At the r2SCAN meta-GGA level, ordered PbMgS0.5Se1.5 (P4mm, tetragonal) (+1.5% biaxial strain in the (110) plane) shows a volume of 25.4 Å³/atom.
At the DFT (PBEsol) level, Ba3Si4 (Immm) shows a volume of 27.4 Å³/atom.
At the r2SCAN meta-GGA level, Sn2HgZn2Te5 (R3m) shows a volume of 35.8 Å³/atom.
According to DFT (PBEsol), the potassium lanthanum tantalum oxide KLaTa2O6 (Fm-3m, cubic) has a volume of 12.9 Å³/atom.
According to SCAN+rVV10, RuLaLiCsO6 (F-43m, cubic) has a volume of 15.4 Å³/atom.
At the DFT (PBEsol) level, the lead mercury selenide PbHgSe2 (P4/mmm, tetragonal) shows a volume of 25.3 Å³/atom.
According to GAM, Ba2FeTaO6 (P4/mmm) (-1.6% biaxial strain in the (001) plane) (remark: not the ground state) has a volume of 13.9 Å³/atom.
According to optB86b-vdW, AlNF (C2/m, monoclinic) has a volume of 21.2 Å³/atom.